DFT results

Task: estimate the DFT (PBEsol) result for AgZnInS3 in P1 (remark: doubtful: it relaxed to a cell whose proportions differ from the given one's by over 8%).
Answer: median energy of the optical transitions 4.797 eV

Task: estimate the B3PW91 result for MoSSe in Pnnm.
Answer: median energy of the optical transitions 5.073 eV